When Li4TlSbO6 (C2, monoclinic) is calculated with r²SCAN, the average Bader volume of Li is 3.2 Å3, the average Bader volume of Tl is 15.0 Å3, the average Bader volume of Sb is 8.8 Å3 and the average Bader volume of O is 14.8 Å3.